Ba2HfSe4 (I4/mmm)
functional: r2SCAN
lowest zone-center optical phonon frequency (negative if imaginary): 37.14 cm⁻¹

MnHfN2 (P3m1)
functional: HSE06
remark: doubtful: a missing or small moment may come from starting with too little spin, or none
electronic DOS in a window of about ±0.2 eV centered on the Fermi energy: 0.292 states/eV per atom
⟨v_F⟩: 5.757 10⁵ m/s

Na4BaAs2 (R-3m)
functional: r2SCAN
volume per atom: 27.0 Å³/atom

VNi5 (Cmmm)
functional: PBEsol
heat of formation: -0.18 eV per atom

ScTaO4 (Cmmm)
functional: HISS
remark: doubtful
m_e*: 0.89 m0

silicon monosulfide (Cmc21), +3% biaxial strain in the (010) plane
functional: LDA
remark: doubtful: the cell's symmetry or starting geometry may have kept it from a lower structure; without LO-TO splitting
highest phonon wavenumber at q = 0 (without LO–TO splitting): 567 cm⁻¹

GaAl3N4 (P-4m2), -2.4% biaxial strain in the (001) plane
functional: r2SCAN
strain along the (001) plane normal: 2.476 %

rock-salt cadmium sulfide, +1% biaxial strain in the (110) plane, other dimensions held
functional: rVV10
lowest zone-center optical phonon frequency (negative if imaginary): 103.4 cm⁻¹

HgSb2S4 (C2/m)
functional: PBEsol
lowest zone-center optical phonon frequency (negative if imaginary): 19.92 cm⁻¹

Sc6BiAs2Se3 (C2/m)
functional: r2SCAN
heat of formation: -1.60 eV per atom

Ca2Pd2Cd (Immm)
functional: r2SCAN
heat of formation: -0.68 eV per atom

silver plumbite (C2/c)
functional: HSE06
calculated minimum vertical band gap: 2.679 eV

Ba3SeO6 (R-3)
functional: PBEsol
C33: 148.8 GPa
C44: 41.40 GPa
ν_VRH: 0.390
longitudinal sound velocity v_l (polycrystalline): 4.714 km s⁻¹
transverse wave speed c_T in a polycrystalline solid: 2.005 km s⁻¹
Debye temperature from elastic wave velocities: 270.4 K

Zr3SSe3Te2 (P3m1)
functional: LDA
electronic DOS in a window of about ±0.2 eV centered on the Fermi energy: 0.243 states/eV per atom

K2YO6I (Fm-3m), +3% biaxial strain in the (001) plane
functional: MACE-MPA-0 (machine-learned potential)
lowest zone-center optical phonon frequency (negative if imaginary): 95.28 cm⁻¹

Au4AgSn3 (Pmm2)
functional: LDA
remark: doubtful: it relaxed to a cell whose proportions differ from the given one's by over 8%
heat of formation: -0.02 eV per atom

RbSnSb (R3m)
functional: HSE06
m_e*: 0.08 m0

Sc2Mn2Ni3Rh (Fmmm)
functional: HSE06
remark: doubtful: the cell isn't fully relaxed
heat of formation: -0.60 eV per atom

Mn2SnNi9 (P-3m1)
functional: r2SCAN
ρ_calc: 8.973 g/cm^3
mean nearest-neighbor separation: 2.511 Å
cell length a: 5.094 Å
c-axis length: 6.232 Å
average distance from the Sn site to its 12 nearest neighbors: 2.571 Å

Mg2Al2Te4Se (P-3m1), -1% uniaxial strain along [1-100]
functional: r2SCAN+rVV10
energy relative to the unstrained structure: 0.582 meV/atom
uniaxial stress (tension positive): -0.654 GPa

Hf2RuCu (Fm-3m)
functional: TM
electronic DOS in a window of about ±0.2 eV centered on the Fermi energy: 0.695 states/eV per atom
⟨v_F⟩: 3.775 10⁵ m/s

LaNiZn4 (P-6m2)
functional: r2SCAN
electronic DOS in a window of about ±0.2 eV centered on the Fermi energy: 0.569 states/eV per atom
unscreened plasma energy averaged over polarisation directions: 4.566 eV
unscreened plasma energy in the basal plane: 4.272 eV
free-carrier plasma energy in the c direction: 5.105 eV
directionally averaged resistivity–mean free path product: 12.70 10⁻¹⁶ Ω m²
basal-plane ρλ: 13.97 10⁻¹⁶ Ω m²

MgBe2SeS2 (Cc), -1.2% uniaxial strain along [001]
functional: LDA
calculated band gap E_g: 2.59 eV

SrHOI (P63mc), -3% biaxial strain in the (0001) plane
functional: r2SCAN
strain along the (0001) plane normal: 1.627 %